Computed values

Compound	Space group	System	Theory	Remark	Result
ordered Mg$_{0.4}$Cd$_{0.6}$S$_{0.6}$Te$_{0.4}$	No. 8	Bi dopant on a S site (Bi$_\text{S}$) (site 2 of 3), 1 out of 9	HSE	doubtful: it includes the strain energy of another functional's geometry	energy of substitution 2.96 eV
tetragonal CsTcO$_{4}$	-	(001) surface, 7.0-Å-thick slab	r²SCAN	-	⟨d$_{NN}$⟩ 1.936 angstrom; slab thickness d between the centres of the outermost atoms 5.178 angstrom; closest atom–atom distance 1.705 angstrom
FePd$_{4}$	No. 87	-	r²SCAN	-	polycrystalline shear wave velocity 2.217 km s⁻¹; θ$_{D}$ from the mean sound velocity 304.9 K
In3Al3P5Sb	P3m1	Pb substituting for Al (site 2 of 3), 1 in 12	DFT-LDA	doubtful: it includes the strain energy of another functional's geometry	energy of substitution 1.65 eV
Au2Ag3	C2/m	-	GGA-PBEsol	-	density of states within about 0.4 eV of the Fermi energy 0.263 states/eV per atom
Be$_{2}$Y$_{2}$SiO$_{7}$	No. 113	neutral Y self-interstitial (Y$_\text{i}$), periodic cell with 48 atoms	r²SCAN	-	displacement d$_{max}$ of the most displaced host atom 1.360 angstrom
Ba$_{2}$Sr$_{3}$SnS$_{6}$	No. 5	-	HSE	-	formation energy from the elements -1.95 eV per atom
monoclinic Ga$_{2}$S$_{3}$	No. 9	Te dopant on a S site (Te$_\text{S}$) (site 2 of 3), 1 out of 18	GGA-PBEsol	-	energy of substitution 0.95 eV
Nb$_{4}$AlGeC$_{2}$	No. 187	neutral interstitial Ar atom (Ar$_\text{i}$), periodic cell with 32 atoms	HSE	-	density of states within about 0.4 eV of the Fermi energy 0.344 states/eV per atom
Sc$_{6}$IrO$_{12}$	No. 148	neutral interstitial H atom (H$_\text{i}$), 38-atom host supercell, chemical potentials taken from the elemental phases	HSE	-	energy of formation -1.02 eV
SnSi7Ge8	Amm2	neutral Si vacancy (site 4 of 4), 32-atom cell, from the pure elements	DFT-LDA	doubtful: it includes the strain energy of another functional's geometry	energy of formation 2.38 eV
NaAgInGaTe$_{4}$	No. 82	-	DFT-LDA	-	cell volume per atom 32.7 A^3/atom